{"formula": "Cu2GeS3", "sg": "Imm2, orthorhombic", "case": "Ge-site Si (SiGe), 1 in 5", "xc": "LDA", "remark": "doubtful: it includes the strain energy of another functional's geometry", "substitution energy E_sub [eV]": -0.87}